Within RPA+ on r2SCAN's orbitals, vanadium hopping between interstitial positions in zinc-blende ZnTe (net charge 0, unpaired electrons: 3) (remark: The search reached its limit of time before it had tried every likely hop, so a lower path is likelier than usual; In r2SCAN, at the highest saddle, a mostly filled level lies 0.31 eV above the host's conduction edge, so with that method's gap the defect may not hold this charge there; If the spin changes on the way, to 5 unpaired electrons, the barrier in r2SCAN could be as low as 0.73 eV; If the spin changes on the way, to 5 unpaired electrons, the barrier in HSE06 could be as low as 0.82 eV; r2SCAN's gap at that k-point is only 0.41 eV in one structure, and the RPA is unsure at small gaps; this method missed its lab check) is found to have a three-dimensional diffusion barrier of 0.90 eV.
Vac(O) migration in WY6O12 (space group #148) (ion charge: -2, path: the easiest) was studied in HSE06 on a learned potential's paths, where its migration energy ΔE_m equals 1.05 eV.